Calculations on C on B's site next to a vacancy of B in h-BN (P63/mmc) (at the measured lattice, charge -1, spin 1/2, about Cs symmetry, nucleus: B with 3 N at 1.38 to 1.47 Å, 2.86 Å from the atom with the most spin) with HSE06 yield a ¹¹B nuclear quadrupole coupling eQV_zz/h of 3.59 MHz, an EFG asymmetry (V_xx − V_yy)/V_zz of 0.41, a N↑ − N↓ in the atom's Voronoi cell of -0.005 electrons, a spin-up minus spin-down s occupation in the atom's PAW sphere of -0.002 electrons and a l = 1 component of the spin population in the atom's PAW sphere of -0.008 electrons.